Ge5Pb (I-4m2); PBEsol; volume: 25.5 A^3/atom
Hf3LaLiO9Pb (P3m1); PBE; volume: 14.2 A^3/atom
Fe4Ge4Tm3 (Immm); PBE; volume: 16.9 A^3/atom
Y2Ga3N5 (Immm); r²SCAN; volume: 11.8 A^3/atom